Simulation summary

Crystal, Symmetry, System, Theory, Average DOS within approximately ±0.2 eV of the Fermi level [states/eV per atom]
tetragonal RuCu2Al3(110) slab, P4/mmm, slab thickness = 12.8 Å, hybrid DFT (HSE06), 0.247